Simulation summary

| Crystal | Case | Method | Remark | P 2p3/2 core-level binding energy (CLBE, from the surface's pre-adsorption vacuum level, aligned to one measured peak) [eV] | P 2p3/2 binding energy shift relative to the substrate peak [eV] |
|---|---|---|---|---|---|
| pristine InP (110) facet | surface P atom (bonded to 3 In, and to Mo of the adsorbate; 0.3 Å below the adsorbate-free surface's top heavy atom) beside intact adsorbed MoF6, coverage 0.68 per nm² | HSE06 ΔSCF on r²SCAN+rVV10 geometries | its lab check passed, but had no case like this | 133.80 | 0.46 |